DFT results

1. BaGa2Ge2O8 (space group C2/c): r²SCAN VB1–VB2 splitting at the VBM 0.01 eV, smallest vertical gap to the next band up among states near the conduction band edge 1.51 eV, minimum splitting between the top two valence bands near the VBM 0.00 eV, absolute CBM offset between spin channels 0.00 eV, depth of the highest opposite-spin valence state below the valence band maximum 0.00 eV
2. CaGa2GeO6 (space group P21/c): r²SCAN calculated band gap Eg 3.40 eV